Within r²SCAN molecular dynamics, one impact of a neutral 25 eV He atom on bare W(100) (incident along the normal, on a line that passes 0.77 Å from W at the top and 1.23 Å from W 1.5 Å below the top, slab at 0 K) (remark: one trajectory, not a mean) is found to have a kinetic energy of the atoms that stay (at the run's end, after 110 fs) of 0.89 eV, a gain in potential energy (at the run's end, after 110 fs) of 2.35 eV and an energy carried off by the damping that stands for the surrounding solid (at the run's end, after 110 fs) of 0.27 eV.